First-principles data

| Crystal | Space group | System | Method | Result |
|---|---|---|---|---|
| Zn2Pt3Hf | P-3m1, trigonal | - | r²SCAN | real part of the dielectric constant at a wavelength of 633 nm -7.2; imaginary permittivity ε″ at 633 nm 11 |
| PtNiFeMo | I-4m2, tetragonal | - | r²SCAN | ΔHf -0.12 eV/atom |
| Ti2KCsBr8 | P-1, triclinic | - | r2SCAN+U+rVV10 | electron DOS effective mass 12 m_e; electron effective density of states (Nc) at 300 K 9.8e+20 cm^-3; E(next same-spin CB) − E(lowest CB) 0.00 eV; separation between Ec↑ and Ec↓ 0.74 eV; valence-band hole effective mass 9.8 m_e; density of states effective mass of holes 4.2 m_e |
| Ga8Cu3Ca3 | Immm, orthorhombic | - | r²SCAN | L* value 81; CIELAB red-green coordinate a* -1; yellowness (b*) 1; C*ab 2 |
| AuCoTa2 | P4mm, tetragonal | - | r²SCAN | electric field gradient (EFG) Vzz at cobalt nuclei -10.4 ×10²¹ V/m²; ηQ(Co) 0.00; magnitude of CQ(Co) 106 MHz; frequency of the uppermost Co NQR line 22.6 MHz |
| full-Heusler SnHfNi2 | Fm-3m, cubic | 119Sn Mössbauer effect | r²SCAN | Sn Mössbauer isomer shift with respect to CaSnO3 or SnO2 1.19 mm/s; Sn quadrupole splitting 0.00 mm/s |
| Mn2RhO6 | P-31m | - | r2SCAN+U+rVV10 | incompressibility 75 GPa |
| MoWCrO6 | P-31c, trigonal | - | r2SCAN+U | Pugh's ratio B/G 1.96; longitudinal speed of sound 6.83 km s⁻¹; sound velocity vT (shear mode) 3.76 km s⁻¹; average sound velocity 4.19 km s⁻¹; Debye temp. 559 K; minimum lattice thermal conductivity 1.6 W/mK |